Computed values

[r²SCAN+rVV10 shifted to the HSE06 gap] C16H10Cl2N2O4 (P21/c): refractive index at 589 nm = 1.50
[r²SCAN+U shifted to the HSE06 gap] IrFeLi4O6 (C2): refractive index at 589 nm = 1.08
[r²SCAN+rVV10 shifted to the HSE06 gap] AuRbI3 (C2/m): refractive index at 589 nm = 1.69
[r²SCAN shifted to the HSE06 gap] CrSrN2 (P21/c): refractive index at 589 nm = 2.57
[r²SCAN+U shifted to the HSE06 gap] V2AuO6 (Ibam): refractive index at 589 nm = 1.95
[r²SCAN+U shifted to the HSE06 gap] V2TiK3O8 (C2/m): refractive index at 589 nm (at 16° from c) = 2.24, refractive index at 589 nm (at 16° from a) = 4.18
[r²SCAN+rVV10 shifted to the HSE06 gap] Hf2CrK2Se6 (C2/m): refractive index at 589 nm = 1.95
[r²SCAN+rVV10 shifted to the HSE06 gap] Pa2MnNa2Se6 (C2/m): refractive index at 589 nm (nearly perpendicular to the ab plane) = 2.34, refractive index at 589 nm (at 36° from a) = 2.66, refractive index at 589 nm (at 36° from b) = 2.80
[r²SCAN+rVV10 shifted to the HSE06 gap] (C6H6O2)(C10H2N4) (P-1): refractive index at 589 nm = 1.44
[r²SCAN shifted to the HSE06 gap] OsLi5O6 (C2/m): refractive index at 589 nm = 1.35
[r²SCAN+rVV10 shifted to the HSE06 gap] Cs5N2I4 (P2/m): refractive index at 589 nm (at 32° from a) = 1.89, refractive index at 589 nm (at 30° from c) = 1.90
[r²SCAN+rVV10 shifted to the HSE06 gap] ordered FeTe0.75Se0.25 (Cmm2): refractive index at 589 nm (along a) = 4.77, refractive index at 589 nm (along b) = 4.55, refractive index at 589 nm (along c) = 3.27